{"formula": "wurtzite gallium nitride", "sg": "P6₃mc", "case": "complex of lithium substituting for gallium and manganese substituting for gallium, charge 0, spin 1, about Cs symmetry, nucleus: Ga with 4 N at 1.92 to 2.00 Å, 3.18 Å from the atom with the most spin, mean of 2 alike", "xc": "PBEsol on HSE06 geometries", "remark": "the isotropic part lacks core polarization", "isotropic ⁶⁹Ga hyperfine coupling a [MHz]": 33.5, "axial ⁶⁹Ga hyperfine coupling b (A∥ = a + 2b) [MHz]": 3.02}
{"formula": "monoclinic gallium oxide", "case": "technetium substituting for gallium, charge +1, spin 3/2, on the Ga site with 6 O at a mean 2.00 Å, about Cs symmetry, nucleus: Ga with 6 O at 1.92 to 2.13 Å, 3.1 Å from the atom with the most spin, mean of 2 alike", "xc": "r2SCAN on HSE06 geometries", "remark": "the isotropic part lacks core polarization; in a test radical the isotropic part was over 25% off the all-electron value", "isotropic ⁶⁹Ga hyperfine coupling a [MHz]": 42.0, "axial ⁶⁹Ga hyperfine coupling b (A∥ = a + 2b) [MHz]": 1.28}